DFT results

## AlBe2LiS4 [Pc]
HSEsol results
mean atomic volume: 16 A^3/atom

## Mg7NiO8 [P4/mmm]
r2SCAN+U results
ΔEf: -2.8 eV per atom

## Cs6SCl [C2/m]
vdW-DF3-opt2 results
net spin moment: 0.0 μ_B/atom

## BeAl2Se4 [Pmn21]
r2SCAN+rVV10 results
net spin moment: 0.0 μ_B/atom

## CuCaLiSiS4 (10-1) [P21/c]
r2SCAN results
remark: perhaps lowered by a distortion
surface formation energy: 0.4 J m-2

## SnPtO4 [C2/m], temperature: 300
r2SCAN results
highest principal lattice thermal conductivity (LTC) at 300 K from an r2SCAN phonon BTE calculation: 68.78 W/m·K
r2SCAN-BTE orientationally averaged lattice thermal conductivity at 300 K in the isotopically pure limit: 34.89 W/m·K
fractional four-phonon contribution to the inverse lifetime of heat-carrying phonons at 300 K from Boltzmann transport theory at the r2SCAN level: 5.0 %
cutoff MFP giving half of the total lattice thermal conductivity at 300 K by the BTE with the r2SCAN meta-GGA: 142.4 nm
a-axis lattice thermal conductivity at 300 K (r2SCAN, phonon BTE): 12.19 W/m·K
phonon thermal conductivity along b at 300 K from r²SCAN Boltzmann transport calculations: 68.78 W/m·K

## sphalerite-type CdSe
HSE06 results
calculated Eg (direct): 1.52 eV
calculated energy gap including spin-orbit interaction: 1.39 eV
lab value: band gap = 1.7 eV (sphalerite, 300 K, direct), band gap = 1.7 eV (zincblende, 300 K)

## SnCu3Pt4 [R-3m]
a learned potential, Reuss's bound at 300 K, on a structure that the potential relaxed and DFT didn't results
bulk modulus in the Reuss approximation at 300 K computed with a machine-learned force field: 197.1 GPa

## CdTe [R3m]
HSE06+D3 results
calculated Eg (direct): 1.70 eV
ρ: 5.95 g cm⁻³
energy above the convex hull of competing phases: -247 meV per atom
lab value: CdTe (F-43m): band gap = 1.56 eV (bulk), density = 5.9 g/cm³ (298 K)

## Bi2ZnBa [I4/mmm]
r2SCAN results
ΔEf: -0.6 eV per atom

## SnGa2MgAs4 [I-4], wavelength: 1000, thickness: 2500, diameter: 30, bias: 5, gap: HSE06, bands: semilocal
HSE06, with r2SCAN's spin-orbit correction results
calculated absorber energy bandgap (Eg) in the photodiode: 0.88 eV

## NdCrBeB3 [Cmmm], (110) surface
r2SCAN results
surface formation energy: 2.0 J m-2

## Ga3BaLiN4 [P2/m]
r2SCAN results
bulk modulus: 118 GPa

## Tl2GaTiAs3O12 [P213]
r2SCAN results
calculated bandgap: 3.2 eV

## Ti3Bi2La2O12 [Aea2]
r2SCANh results
mean atomic volume: 13 A^3/atom

## SnTl2Sb3O12 [P312]
r2SCAN+rVV10 results
net spin moment: 0.0 μ_B/atom

## Zr5YN6 [C2/m]
isotropic Eliashberg theory in r2SCAN results
superconducting critical temperature Tc from the isotropic Eliashberg equations: 9.2 K

## VFeO4 (111) [P-1]
r2SCAN+U results
surface formation energy: 0.8 J m-2

## MgZn2-type Os2Tm
r2SCAN results
remark: 4f moments left out
net spin moment: 0.0 μ_B/atom

## LaTiS3 [Pnma]
r2SCAN results
bulk modulus: 84 GPa

## Y3ONS2 [C2/m]
HSE06 results
calculated Eg (direct): 3.35 eV
calculated energy gap including spin-orbit interaction: 3.23 eV

## ZnSi7P2 [I-4m2], temperature: 300, grain: 20
r2SCAN results
highest principal lattice thermal conductivity (LTC) at 300 K from an r2SCAN phonon BTE calculation: 48.69 W/m·K
r2SCAN-BTE orientationally averaged lattice thermal conductivity at 300 K in the isotopically pure limit: 41.61 W/m·K
fractional four-phonon contribution to the inverse lifetime of heat-carrying phonons at 300 K from Boltzmann transport theory at the r2SCAN level: 6.7 %
cutoff MFP giving half of the total lattice thermal conductivity at 300 K by the BTE with the r2SCAN meta-GGA: 244.7 nm
a-axis lattice thermal conductivity at 300 K (r2SCAN, phonon BTE): 48.69 W/m·K
phonon thermal conductivity along b at 300 K from r²SCAN Boltzmann transport calculations: 48.69 W/m·K

## Bi4As4O11S [Pc]
r2SCAN+D4 results
bulk modulus: 34 GPa

## TaRbO3 [Fd-3m]
r2SCAN results
electronic dielectric permittivity εel (r2SCAN meta-GGA): 4.18

## ScCuO3 [Pnma]
r2SCAN+U with independent particles and r2SCAN+U's gap, where absorption reaches 1 per μm results
remark: by direct transitions alone, 0.05 eV above the indirect gap
E(α = 1 μm⁻¹): 1.38 eV

## Ba3Al2Si3 [Cmcm]
r2SCAN results
main component Vzz of the aluminum EFG tensor: -0.80 10²¹ V/m²
ηQ(Al): 0.96
²⁷Al quadrupolar coupling constant: 2.84 MHz

## CaAs2O6 [P63/mcm], temperature: 300
HSE06 results
highest principal lattice thermal conductivity at 300 K from the Peierls–Boltzmann equation with the HSE06 hybrid functional: 25.95 W/m·K
average isotopically pure lattice thermal conductivity at 300 K (BTE, HSE06): 20.10 W/m·K
HSE06-BTE ratio of four-phonon to total scattering for heat-conducting modes at T = 300 K: 3.6 %
mean free path above which phonons carry half of the heat at 300 K (Boltzmann transport, HSE06): 57.4 nm
BTE-calculated a-axis lattice thermal conductivity κL at T = 300 K at the HSE06 level: 25.95 W/m·K
κL along b at 300 K (BTE, HSE06): 25.95 W/m·K

## Ag2Li3F4 [R-3m]
r2SCAN, Reuss's bound at 300 K results
bulk modulus (Reuss bound) at 300 K calculated with r²SCAN: 72.4 GPa

## Gd4Ba3O9 (01-15) [R32]
r2SCAN results
surface formation energy: 0.9 J m-2

## Ti2Zr (10-12) [P6/mmm]
r2SCAN results
surface formation energy: 1.9 J m-2

## WVO4 [C2/m]
r2SCAN+U results
net spin moment: 0.0 μ_B/atom

## TiSnO4 [Pnc2], (110) surface
r2SCAN results
surface formation energy: 1.4 J m-2